DFT results

tetragonal Al2InSc [P4/mmm] / r2SCAN / lightness (L*): 85 / color coordinate a*: -3 / b*: 1 / chroma C*: 3
tetragonal Ag5MgSb [P4/mmm] / r2SCAN / lightness (L*): 89 / color coordinate a*: 0.00 / b*: 5 / chroma C*: 5
Mg3Ga4Al7 [C2/m] / r2SCAN / lightness (L*): 89 / color coordinate a*: -2 / b*: -4 / chroma C*: 5
tetragonal ZrHf2Si2 [P4/mbm] / r2SCAN / lightness (L*): 75 / color coordinate a*: 1 / b*: 4 / chroma C*: 4
orthorhombic ZnNiSc [Cmcm] / r2SCAN / lightness (L*): 76 / color coordinate a*: 2 / b*: 0.00 / chroma C*: 2
hexagonal In3Zr5S [P6_3/mcm] / r2SCAN / lightness (L*): 75 / color coordinate a*: 1 / b*: 3 / chroma C*: 3
trigonal Al2Zn2MgBa [P-3m1] / r2SCAN / lightness (L*): 84 / color coordinate a*: -2 / b*: -1 / chroma C*: 2
rhombohedral AgPt2RhSc4 [R-3m] / r2SCAN / lightness (L*): 75 / color coordinate a*: -2 / b*: 30 / chroma C*: 30
orthorhombic AlZr2Ge3 [Amm2] / r2SCAN / lightness (L*): 77 / color coordinate a*: 0.00 / b*: -1 / chroma C*: 1
tetragonal AlZn2Ni5B2 [P4/mbm] / r2SCAN / lightness (L*): 78 / color coordinate a*: -3 / b*: 10 / chroma C*: 10
tetragonal Ag8Y [I4/mmm] / r2SCAN / lightness (L*): 89 / color coordinate a*: -3 / b*: 16 / chroma C*: 16
orthorhombic Rh3Ru3Ta2 [Pmmm] / r2SCAN / lightness (L*): 81 / color coordinate a*: 0.00 / b*: -4 / chroma C*: 4
tetragonal InPd4Ba2As3 [P-4m2] / r2SCAN / lightness (L*): 76 / color coordinate a*: 2 / b*: 30 / chroma C*: 30
monoclinic In4Ni2Mg3 [C2/m] / r2SCAN / lightness (L*): 85 / color coordinate a*: 1 / b*: 0.00 / chroma C*: 1
monoclinic Au4RhSc [C2/m] / r2SCAN / lightness (L*): 78 / color coordinate a*: 1 / b*: 2 / chroma C*: 3
Sc6NiRu5 [Immm] / r2SCAN / lightness (L*): 70 / color coordinate a*: -4 / b*: 3 / chroma C*: 5
hexagonal Al3AgCa2 [P6_3/mmc] / r2SCAN / lightness (L*): 81 / color coordinate a*: -1 / b*: -2 / chroma C*: 2
hexagonal Ni3SrGe2 [P6_3/mmc] / r2SCAN / lightness (L*): 75 / color coordinate a*: 3 / b*: 9 / chroma C*: 10
monoclinic ZnRhBa2 [P2_1/m] / r2SCAN / lightness (L*): 75 / color coordinate a*: 2 / b*: -6 / chroma C*: 6
Ag2Au3Ga [C2/c] / r2SCAN / lightness (L*): 92 / color coordinate a*: -4 / b*: 18 / chroma C*: 18
tetragonal In4ZnPt [P4/mmm] / r2SCAN / lightness (L*): 87 / color coordinate a*: -2 / b*: -3 / chroma C*: 4
hexagonal Cu9Sc2La [P6_3/mmc] / r2SCAN / lightness (L*): 80 / color coordinate a*: 4 / b*: 13 / chroma C*: 13
tetragonal Pd14ScTe [P4/mmm] / r2SCAN / lightness (L*): 81 / color coordinate a*: 3 / b*: 3 / chroma C*: 4
orthorhombic ZnAu2 [Cmcm] / r2SCAN / lightness (L*): 87 / color coordinate a*: 3 / b*: 9 / chroma C*: 9